Calculated properties

Ac1 Si1 [Cmcm] by r2SCAN+rVV10 → mass per unit volume 7.47 g/cc, cohesive energy 4.98 eV/atom
CsHf2Zr2N5 [R-3m], no spin by r2SCAN+rVV10 → formation energy -1.73 eV/atom